Si(OEt)4 adsorbed on Mo(110), with half a layer of O in threefold hollows (2×1), coverage 0.89 per nm², reacted: split into SiC6H15O3 (on Mo and O) and C2H5O (on Mo), 1 Si-O bond opened by vdW-DF2 (remark: not checked against measurements; other products may be lower) -> adsorption energy with surface reaction, referenced to the gas-phase molecule (exothermic negative) -2.00 eV
V_O at the 180° (100) domain wall in orthorhombic Pca2_1 HfO2, no sign change of the tetragonal X_2⁻ mode, polar layers in register, net charge 0, defect at fractional position (0.25, 0.25, 0.25) of the nonpolar parent, O site with CN = 4, wall area 51 Å² per defect, wall migration by the shift-inside path (O stays in its cation tetrahedron) by r2SCAN+rVV10 (remark: not checked against measurements; depends on the cell's width) -> barrier to domain-wall motion in the defect-free reference, same wall area 0.308 eV
tetragonal CuHf4P [P4/mcc], structure optimized with r2SCAN by HSE -> average carrier speed at the Fermi level 4.15 ×10⁵ m/s
amorphous Si3N4 film surface with NH2 and NH site densities of 4.3 and 4.3 nm⁻², respectively, reaction C7H5O2* + H* → C6H6 + CO2* at a full inhibitor layer of benzoic acid (bound by PhCOOH + NH2* → C7H5O2* + NH3; 4.3 per nm²), lateral cell area: 1.16 nm² by HSE06-D3(BJ)//r2SCAN+rVV10 (remark: r2SCAN+rVV10 missed its lab check on layers' densities and losses; its edge-sharing tetrahedra may be unusually reactive; one patch of a glass that a learned potential made; the slab has a lower form) -> activation barrier 4.03 eV, reaction energy to the adsorbed products 0.35 eV, reaction energy with products at infinite separation 0.97 eV, E_des of the gaseous product 0.62 eV
amorphous SiO2 with 4.1 Si-CH3 per nm², etch step (*O)3Si(CH3) + HF(g) + H2O(g) → (*O)3SiF + CH4(g) + H2O(g) (HF replacing CH3, with H2O as the proton's relay), at a site where one Si atom starts bonded to O at 1.62, O at 1.64, O at 1.67, C at 1.85 Å, 1.45 nm² cell by RPBE//r2SCAN+rVV10 (remark: r2SCAN+rVV10 missed its lab check on barriers; a lower path may exist; may include the release of crowding strain; one patch of a glass that a learned potential made; one site of one small amorphous model) -> forward activation barrier starting from the adsorbed reactant 2.46 eV, transition-state energy vs. reactants at infinite separation 2.04 eV, energy barrier of the back reaction from the adsorbed products 3.64 eV
one Na atom on free-standing pristine monolayer 1T-ZrS2, where it lands by r2SCAN+rVV10 -> Q_B(Na) 0.90 e, closest Na–S distance 2.74 angstrom
gaseous InMe2(OiPr), name: isopropoxodimethylindium by ωB97X-D3(BJ) -> zero-point energy E_ZP 4.613 eV
OH-terminated amorphous Ta2O5 (4.7 OH/nm²), reaction O-H* + TiCl4 → O-TiCl3* + HCl (first ligand exchange), 1.27 nm² slab cell by r2SCAN+rVV10 (remark: one patch of a glass that a learned potential made) -> ZPE(TS) − ZPE(adsorbed state) -0.08 eV, ZPE correction to the transition state energy, referenced to the separated reactants -0.07 eV, zero-point correction to E_ads before reaction 0.01 eV, ΔE_ZPE of the overall reaction, from separated reactants to separated products -0.12 eV
Janus WSSe homobilayer with atomic sequence S-W-Se-Se-W-S and stacking sequence AbA BcB from bottom to top, registry given bottom first, anions in caps, symmetric dual-gate FET doping, electronic T = 300 K, frozen ions by rev-vdW-DF2 with spin-orbit coupling (remark: not checked against measurements; rough if the carriers fill a light pocket) -> Fermi energy minus valence-band-edge energy at a sheet hole density of 3×10¹³ cm⁻² -56 meV, Fermi energy minus valence-band-edge energy at a sheet hole density of 1×10¹³ cm⁻² -20 meV, Fermi energy minus valence-band-edge energy at a sheet hole density of 0.3×10¹³ cm⁻² 15 meV, Fermi level relative to the conduction band minimum at an electron density of 0.3×10¹³ cm⁻² -48 meV, Fermi level relative to the conduction band minimum at an electron density of 1×10¹³ cm⁻² -12 meV, Fermi level relative to the conduction band minimum at an electron density of 3×10¹³ cm⁻² 30 meV
Si32C16O48H32 model of organosilicate glass (SiCOH) in which one bridge in four is CH2, reaction Si-O + H2O → Si-OH + H-O of one molecule with one Si-O bond, at one Si–O–Si linkage of 162°, 1.62 Å breaking bond selected for a low-energy final state, target Si bonded to 4 O, leaving O to 2 Si by PBE0-D3(BJ) on r2SCAN+rVV10 geometries (remark: not checked against measurements; the glass is a bond-switching model) -> relative energy ΔE of the reactant complex (free gas + empty glass = 0) -0.30 eV
Mg on Ta's site in amorphous Ta4N5, mean over sites by RPBE on r2SCAN geometries (remark: not checked against measurements; a learned potential made the glass; some hops differ from the host atom's; only 2 sites gave a value; sites were chosen for an easy hop of the host's atom) -> impurity–vacancy binding energy with a neighboring V_Ta (positive values mean attraction) -0.21 eV, difference in vacancy-mediated diffusion activation energy from Ta self-diffusion, taken as barrier difference less vacancy binding energy -0.80 eV
polar orthorhombic (Pca21) ZrO2 with Ga on 6.25% of the cation sites and compensating vacancies on 1.56% of the O sites, cell relaxed to zero stress, single Zr30Ga2O63 SQS, lowest-energy polarization inversion path found with no imposed uniformity, 32 f.u. by r2SCAN+rVV10 (remark: not checked against measurements) -> switching barrier E_b 24.1 meV per formula unit